First-principles data

LaMn2GeP in I4mm, #107
functional: r²SCAN
per-atom electron population of the occupied La(5d) states: 2.3
centre of gravity of the occupied La 5d states with respect to the Fermi energy: -2.80 eV
per-atom electron population of the occupied La(4f) states: 0.2
centre of gravity of the occupied La 4f states with respect to the Fermi energy: -2.02 eV
per-atom electron population of the occupied Mn(3d) states: 5.6
centre of gravity of the occupied Mn 3d states with respect to the Fermi energy: -3.24 eV

BaCu2V2O8 in I-42d
functional: r2SCAN+U
mean local plus induced spin moment per Cu atom: 1 Bohr magnetons

Mg4Pd2Cu intermetallic in R-3m, #166
functional: r²SCAN
mean Bader effective charge Q_B of Mg: 1.51 e
mean Bader effective charge Q_B of Pd: -2.56 e
mean Bader effective charge Q_B of Cu: -0.95 e

Kurrol's salt (NaPO3) in P21/c
functional: r²SCAN
mean Bader effective charge Q_B of Na: 0.91 e
mean Bader effective charge Q_B of P: 3.86 e
mean Bader effective charge Q_B of O: -1.59 e

Cs2ReO2F4 in C2/m
functional: r2SCAN shifted to the HSE06 gap
refractive index at 33° from [001] at a wavelength of 589 nm: 1.59
refractive index n_b at 589 nm: 1.62
index of refraction at 589 nm along a principal axis tilted 34° from a: 2.00

strontium nickel phosphide (SrNiP) in P63/mmc, #194
functional: r²SCAN
L* value: 77
CIELAB a*: -10
yellowness (b*): 19
chroma (C*_ab): 22

strontium palladium oxide (Sr4Pd4O11) in Pm, #6
functional: r²SCAN
C44: 47.1 GPa
C55: 83.9 GPa
C66: 39.9 GPa
C15: -1.8 GPa
C25: -7.6 GPa
C35: 9.0 GPa

Ca2Sb2O2Se3 in C2/m, #12
functional: r²SCAN
energy separation between the two highest valence bands: 1.99 eV

C9H8N4 in P42/n, #86
functional: HSE
computed E_g: 7.4 eV

hexagonal elpasolite Cs2NaAlF6 in R-3m, #166
functional: r²SCAN
ab-plane hole mass: 47 m_e

rubidium iron fluoride (RbFe2F6) in Pnma, #62
functional: r2SCAN+U shifted to the HSE06 gap
static refractive index n(0): 1.56
high-frequency dielectric constant ε_∞: 2.42
refractive index at a wavelength of 589 nm: 1.56
long-wavelength refractive-index anisotropy: 0.038
birefringence Δn at 589 nm: 0.042
direct-transition absorption onset at α = 1 × 10⁴ cm⁻¹: 1.49 eV

SeO2 in P41212, #92
functional: r²SCAN
band gap pressure coefficient: 120 meV/GPa
computed hydrostatic deformation potential of the gap (dE_g/dlnV): -2.41 eV
computed slope of the minimum direct gap vs. ln(V/V_0): -2.41 eV
bulk modulus −V(∂P/∂V): 20.0 GPa